{"compound": "CaGdCuSe2S", "space_group": "Cmcm", "method": "DFT (r2SCAN)", "maximum spin moment within an atomic sphere [μB]": 6.97, "average spin splitting within 1 eV below the valence band maximum [eV]": 0.011, "mean spin splitting ⟨ΔE_s⟩ of the empty bands (lowest 1 eV) [eV]": 0.004, "energy by which the best altermagnetic configuration is favored over the best non-altermagnetic one [meV per magnetic atom]": 0.0}
{"compound": "CoSc6Se5", "space_group": "C2/m", "method": "DFT (r2SCAN)", "maximum spin moment within an atomic sphere [μB]": 0.31}
{"compound": "Mn3SbTe3", "space_group": "P63/m", "method": "r2SCAN+rVV10", "maximum spin moment within an atomic sphere [μB]": 3.95}
{"compound": "MnGaF5", "space_group": "C2/c", "method": "r2SCAN+U", "maximum spin moment within an atomic sphere [μB]": 4.20}
{"compound": "MgCo3(P2O7)2", "space_group": "P21/c", "method": "r2SCAN+U", "maximum spin moment within an atomic sphere [μB]": 2.61, "average spin splitting within 1 eV below the valence band maximum [eV]": 0.014, "mean spin splitting ⟨ΔE_s⟩ of the empty bands (lowest 1 eV) [eV]": 0.002, "energy by which the best altermagnetic configuration is favored over the best non-altermagnetic one [meV per magnetic atom]": 0.7}
{"compound": "K2CaMnBr6", "space_group": "R-3", "method": "r2SCAN+U+rVV10", "maximum spin moment within an atomic sphere [μB]": 4.56}
{"compound": "MoMn2Pd9", "space_group": "P4/mmm", "method": "DFT (r2SCAN)", "maximum spin moment within an atomic sphere [μB]": 4.22}
{"compound": "Zr6FeCu", "space_group": "I4/mmm", "method": "DFT (r2SCAN)", "maximum spin moment within an atomic sphere [μB]": 1.68}